Simulation summary

Crystal & Symmetry & System & Theory & Result \\
\hline
HfAlC$_2$ & P4/mmm & +2.4% [001] uniaxial strain & DFT-PBEsol & density of states within about 0.2 eV of the Fermi level 0.599 states/eV per atom; mean Fermi velocity 4.367 10⁵ m/s; energy relative to the unstrained cell 5.503 meV/atom; uniaxial stress, positive in tension 6.844 GPa \\
Ru$_3$As$_2$ & P$\bar{3}$m1 & in the unit cell of Ru$_3$P$_2$ & hybrid DFT (HSE06) & density of states within about 0.2 eV of the Fermi level 0.330 states/eV per atom \\
SrAuCuGe$_2$ & I$\bar{4}$m2 & - & optB88-vdW & density of states within about 0.2 eV of the Fermi level 0.328 states/eV per atom \\
ZrReS4 & Cm & - & rVV10 & density of states within about 0.2 eV of the Fermi level 0.307 states/eV per atom; shear modulus (Hill average) 26.52 GPa; Young's modulus (Hill average) 67.70 GPa; Poisson's ratio (Hill average) 0.277 \\